Computed values

Compound & Space group & System & Method & Remark & Result \\
\hline
rhombohedral intermetallic K$_2$Mg$_3$Ga$_3$ & R3m & strained +1.12% in shear between [11$\bar{2}$0] and [1$\bar{1}$00] & DFT-PBEsol & - & calculated bandgap 0.0 eV \\
Hf3ZrS5Se3 & Cm & +0.5% biaxial strain in the (100) plane & r2SCAN+D3(BJ) & - & lattice parameter along the a axis 24.89 angstrom; b 3.703 angstrom; unit-cell parameter c 6.408 angstrom; ρ 5.951 g/cm³; mean nearest-neighbour (NN) spacing 2.577 angstrom; distance from zirconium to the closest atom in its first coordination shell 2.559 angstrom \\
trigonal Cs$_3$As$_5$O$_9$ & P31m & - & HSE06@PBE & - & calculated bandgap 4.3 eV \\
trigonal Ga$_6$N$_5$P & P3m1 & - & DFT (LDA) & doubtful: it includes the strain energy of another functional's geometry & formation energy per atom -0.6 eV per atom \\
SnGeSb$_4$Te$_8$ & - & atomically thin sheet, uniaxially strained in-plane by +1.6%, normal to a shortest lattice vector & GLLB-SC & - & calculated min. direct gap 0.466 eV \\
cubic copper gallium silicide (CuGaSi) & F$\bar{4}$3m & - & PET-OMat-S (machine-learned potential) & without LO-TO splitting & highest-frequency Γ mode without LO–TO splitting 270 cm-1 \\
trigonal In$_2$GaAsSb$_2$ & P3m1 & - & r2SCAN+D4 & doubtful & elastic constant C$_{44}$ 24.86 GPa; ν$_H$ 0.291; empirically predicted hardness H$_V$ 3.808 GPa; longitudinal wave speed c$_L$ in a polycrystal 3.906 km/s; speed of sound (shear waves, polycrystal) 2.121 km/s; Debye temperature derived from elastic moduli 225.5 K \\
TiNiGe2Si2 & C2 & - & DFT-PBEsol & - & distance from titanium to the closest atom in its first coordination shell 2.547 angstrom; maximum first-shell Ti–neighbour separation r$_{max}$ 2.782 angstrom \\
orthorhombic Ru$_2$Nb$_3$C$_2$N$_3$ & Amm2 & - & SevenNet-0 (machine-learned potential) & without LO-TO splitting & highest-frequency Γ mode without LO–TO splitting 529 cm-1 \\
monoclinic hafnium titanium niobium nitride (HfTiNb$_2$N$_4$) & P2/m & biaxially strained by +0.75% in the (001) plane & MACE-MPA-0 (machine-learned potential) & - & volume per atom 11 Å³/atom \\
Mg3Cd2Zn3O8 & P3m1 & - & MACE-MPA-0 (machine-learned potential) & - & elastic constant C$_{44}$ 27.86 GPa \\
GeSb2Te4 & I-4m2 & - & PET-MAD-S 1.6 (machine-learned potential) & - & volume per atom 32 Å³/atom \\
cubic intermetallic Eu$_4$Sc$_7$Ru$_4$ & Fm$\bar{3}$m & - & PBE+U & - & lattice parameter along the a axis 13.95 angstrom \\
gamma-SnF$_2$ & - & - & DFT (r2SCAN) & - & calculated min. direct gap 4.137 eV \\
monoclinic Nb$_2$CN & C2/m & biaxially strained by -3% in the (001) plane & PET-OMat-S (machine-learned potential) & - & E$_{strained}$ − E$_{unstrained}$ 39.62 meV per atom; mean in-plane normal stress in the tension-positive convention -19.59 GPa \\
Mg2SnSe6S & - & sheet & DFT-PBE & - & formation energy per atom -0.5 eV per atom \\